Computed values

- a-InGaZnO4 terminated by OH at an areal density of 6.9 nm⁻², band of the bend of OH bonded to Ga and In (the lower in wavenumber of 2 such; one mode per cell) at the reacting site after the step O-H* + HfCl4 → O-HfCl3* + HCl, A_cell = 1.2 nm²: rev-vdW-DF2 (remark: such values missed their lab check in r2SCAN+rVV10; one small patch, and a learned potential made the glass; the product may have lower forms) harmonic normal-mode frequency 859 1/cm
- ordered Hf0.5Zr0.5O2 [Pc], C_O-N_O, polar orthorhombic phase, Hf and Zr in alternate (001) planes, charge +3, at a 4-fold site of O and a 3-fold site of O, C1 symmetry, local vibrational mode: the 2nd highest of 3, mainly a stretch of O-C: PBEsol at r2SCAN's lattice (remark: its lab check passed, but had no case like this; the structure may be metastable in r2SCAN) mode frequency (harmonic) 1063 1/cm
- bare (111)-oriented Al, band of the rock of CH3 bonded to Si (the highest in wavenumber of 3 such; 3 modes per cell) at the reacting site after the step SiMe3(NMe2) → SiMe3* + NMe2*, A_cell = 1.1 nm²: rev-vdW-DF2 (remark: such values missed their lab check in r2SCAN+rVV10; the product may have lower forms) mean harmonic wavenumber weighted by IR intensity 811 1/cm
- hexagonal La2O3 [P-3m1], Si on La's site next to a vacancy of O, charge +3, at a 4-fold site of O, 6-fold site of O and a 4-fold site of O, C1 symmetry, local vibrational mode: the 3rd highest of 4, mainly a stretch of O-Si: HSE06 at r2SCAN's lattice (remark: its lab check passed, but had no case like this) mode frequency (harmonic) 793 1/cm
- Q³ α-cristobalite SiO2(101) surface (4.9 SiOH nm⁻²), band of the O-H stretch of hydrogen-bonded OH bonded to La and Si (the lower in wavenumber of 2 such; one mode per cell) at the reacting site before the step La-O-H* + Hf(NMe2)4 → La-O-Hf(NMe2)3* + HNMe2 (earlier: LaCp3 binds at O-H and loses Cp as CpH, then H2O replaces the grafted group's Cp with OH, releasing CpH (twice)), A_cell = 1.6 nm²: r2SCAN+rVV10 (remark: such values missed their lab check in r2SCAN+rVV10; other bonds also changed, which the equation doesn't show) harmonic normal-mode frequency 2982 1/cm, harmonic wavenumber with deuterium substituted for hydrogen 2178 1/cm
- zinc-blende InP [F-43m], Mg on In's site next to N on P's site, charge -1, C3v symmetry, local vibrational mode: the highest of 4, mainly a stretch of Mg-N: HSE06 at r2SCAN's lattice harmonic vibrational frequency (64-site supercell, single k-point) 454 1/cm
- otherwise H-terminated Si(111), band of the Si-Si stretch of SiH3 bonded to Si (mixed with the motion of the slab's own bonds; 2 modes per cell) at the reacting site after the step Si2H6(g) → SiH3* + SiH3* (at two neighbouring top atoms (bare Si and bare Si)), A_cell = 1.2 nm²: rev-vdW-DF2 (remark: the product may have lower forms) mean harmonic wavenumber weighted by IR intensity 441 1/cm
- bare (111)-oriented Ir, loss peak (mostly the wag of CH2 bonded to C and Ir) in the infrared difference spectrum (after less before, reacting groups only, field normal to the surface, 20 cm-1 line width) of the step Et* + H* → C2H6 (earlier: C2H6 dissociates at a bond to H), A_cell = 1.0 nm²: r2SCAN+rVV10 (remark: such values missed their lab check in r2SCAN+rVV10; the product may have lower forms) harmonic normal-mode frequency 1160 1/cm
- zinc-blende GaAs [F-43m], N on As's site next to S on As's site, charge +1, Cs symmetry, local vibrational mode: the 2nd highest of 3: PBEsol at r2SCAN's lattice (remark: the cell may be too small) harmonic vibrational frequency (64-site supercell, single k-point) 443 1/cm
- β-Si3N4(0001) with NH2 and NH coverages of 6.0 and 6.0 nm⁻², band of the wag of NH2 bonded to two Si (mixed with the twist of NH2 bonded to two Si; one mode per cell) at the reacting site before the step N-MoCl4* + NH3 → N-MoCl3(NH2)* + HCl (earlier: MoCl5 binds at N-H and loses Cl as HCl; one surface proton had also moved), A_cell = 1.5 nm²: r2SCAN+rVV10 (remark: such values missed their lab check in r2SCAN+rVV10) harmonic normal-mode frequency 1249 1/cm, harmonic wavenumber with deuterium substituted for hydrogen 963 1/cm
- hydroxylated α-Al2O3(0001), with 15.3 bridging OH per nm², band of the bend of OH bonded to two Al (the 3rd highest in wavenumber of 3 such; one mode per cell) at the reacting site before the step O-H* + SiPh(OMe)3 → O-SiPh(OMe)2* + MeOH, 1.4 nm² cell: rev-vdW-DF2 (remark: such values missed their lab check in r2SCAN+rVV10; less sure, as it couples to atoms that were held) harmonic normal-mode frequency 749 1/cm
- bare (0001)-oriented Ru, band of the C-O stretch of O bonded to C and Ru (the higher in wavenumber of 2 such; one mode per cell) at the reacting site after the step W(CO)6 → W(CO)5* + CO*, A_cell = 1.0 nm²: GGA-PBEsol (remark: such values missed their lab check in r2SCAN+rVV10; the product may have lower forms) harmonic normal-mode frequency 1508 1/cm
- hydroxylated monoclinic ZrO2(-111) slab carrying 4.5 bridging OH groups per square nanometer, band of the Hf-O stretch of O bonded to Hf and three Zr (mixed with the Zr-O stretch of O bonded to Hf and three Zr; Hf-O stretch of OH bonded to Hf and two Zr; one mode per cell) at the reacting site after the step O-HfCl3* + H2O → O-HfCl2(OH)* + HCl (earlier: HfCl4 binds at O-H and loses Cl as HCl), A_cell = 1.3 nm²: r2SCAN+rVV10 (remark: such values missed their lab check in r2SCAN+rVV10; the product may have lower forms; less sure, as it couples to atoms that were held) harmonic normal-mode frequency 501 1/cm, harmonic wavenumber with deuterium substituted for hydrogen 501 1/cm
- 4H-silicon carbide, B_Si-P_Si, 4H polytype, charge 0, Cs symmetry, local vibrational mode: the 2nd highest of 3 found about its light atoms, in a phonon gap: PBEsol at r2SCAN's lattice (remark: its lab check passed, but had no case like this; the defect has a further local mode, which wasn't calculated) mode frequency (harmonic) 713 1/cm
- cuprite copper(I) oxide, N_O-Vac_O, charge 0, Cs but nearly C2v symmetry, local vibrational mode: the highest of 3: RPBE at r2SCAN's lattice (remark: its lab check passed, but had no case like this) mode frequency (harmonic) 728 1/cm
- orthorhombic HfO2 (hafnia) [Pca21], Ta_Hf-H_i, charge -2, C1 symmetry, local vibrational mode: the highest of 3: PBEsol at r2SCAN's lattice mode frequency (harmonic) 1847 1/cm
- bare GaN(10-10), band of the Ga-N stretch of N bonded to two C and Ga (mixed with the antisymmetric Ga-N stretch of N bonded to three Ga and Si; one mode per cell) at the reacting site after the step SiMe3(NMe2) → SiMe3* + NMe2*, 1.0 nm² cell: GGA-PBEsol (remark: the product may have lower forms) harmonic normal-mode frequency 534 1/cm
- cubic indium(III) oxide, Al_In-Mo_In, charge +3, C1 symmetry, local vibrational mode: the highest of 3 found about its light atoms, mostly of atoms other than the defect's Al: RPBE at r2SCAN's lattice (remark: its lab check passed, but had no case like this; the structure may be metastable in r2SCAN; further local modes may be missing; may lie within the host's longitudinal optical band) mode frequency (harmonic) 625 1/cm
- B3 aluminum arsenide, Vac_Al-H_i, charge 0, C3v symmetry, local vibrational mode: the 2nd highest of 2, a bend or wag of H across its bond to As, 2-fold degenerate: r²SCAN (remark: the ground state's spin is unsure) mode frequency (harmonic) 561 1/cm, harmonic vibrational frequency (64-site supercell, single k-point) 533 1/cm
- CuAu-type In0.5Ga0.5As, S_As-Vac_Ga, In and Ga in alternate (001) planes (the real alloy is mostly random), charge -2, Cs symmetry, local vibrational mode: the 2nd highest of 2: PBEsol at r2SCAN's lattice harmonic vibrational frequency (64-site supercell, single k-point) 277 1/cm
- TiN(111), with a full layer of O in the places of the next N, and H on one O in three, band of the antisymmetric Mo-O stretch of O bonded to Mo (one mode per cell) at the reacting site after the step O-H* + MoO2Cl2 → O-MoO2Cl* + HCl, 0.9 nm² cell: rev-vdW-DF2 (remark: such values missed their lab check in r2SCAN+rVV10; an idealized termination; the product may have lower forms) harmonic normal-mode frequency 925 1/cm
- bare (110)-oriented W, band of the symmetric Mo-C stretch of C bonded to Mo and O (one mode per cell) at the reacting site after the step Mo(CO)6 → Mo(CO)5* + CO*, A_cell = 1.1 nm²: GGA-PBEsol (remark: such values missed their lab check in r2SCAN+rVV10; the product may have lower forms) harmonic normal-mode frequency 423 1/cm
- hexagonal germania, Vac_O-H_i, charge +1, C1 symmetry, local vibrational mode: the 3rd highest of 4, a bend or wag of H across its bond to O, in a phonon gap: r²SCAN (remark: its lab check passed, but had no case like this) mode frequency (harmonic) 709 1/cm, harmonic frequency with ¹⁸O substituted for ¹⁶O at a nearby O site 702 1/cm
- zinc-blende gallium phosphide, Mg_Ga-Si_Ga, charge 0, Cs symmetry, local vibrational mode: the 2nd highest of 4 found about its light atoms: RPBE at r2SCAN's lattice harmonic vibrational frequency (64-site supercell, single k-point) 456 1/cm
- w-aluminum nitride, Y_Al-H_i, charge -1, Cs symmetry, local vibrational mode: the 3rd highest of 3: RPBE at r2SCAN's lattice mode frequency (harmonic) 1262 1/cm
- zinc-blende ZnS(110), with one H2S for each top Zn, a third of them split into SH and H, band of the Mo-Cl stretch of Cl bonded to Mo (mixed with the skeletal bend at Mo bonded to Cl, two O and S; one mode per cell) at the reacting site after the step S-H* + MoO2Cl2 → S-MoO2Cl* + HCl, 1.2 nm² cell: rev-vdW-DF2 (remark: the product may have lower forms) harmonic normal-mode frequency 413 1/cm